{"formula": "Hf₃Si", "case": "film with its surfaces parallel to the (100) planes, thickness ~11 Å, Zr replacing the outermost Hf atoms", "xc": "HSE06", "electronic density of states near the Fermi level (within about 0.2 eV) [states/eV per atom]": 0.565}
{"formula": "tetragonal TiMoVO₆(100) slab", "sg": "P4₂nm, no. 102", "case": "9.4 Å thick film", "xc": "HSE06", "remark": "doubtful: this k-mesh is coarse for a metal", "ionization potential [eV]": 5.91}
{"formula": "orthorhombic ZrPd₂Si₂(010) slab", "sg": "Cmc2₁, no. 36", "case": "11.2 Å thick film", "xc": "r2SCAN", "vacuum work function [eV]": 4.34}
{"formula": "alpha-Ti₃AlC₂", "case": "Mg_Ti center (6-fold site), on 1 of 24 sublattice sites", "xc": "r2SCAN", "electronic density of states near the Fermi level (within about 0.4 eV) [states/eV per atom]": 0.291}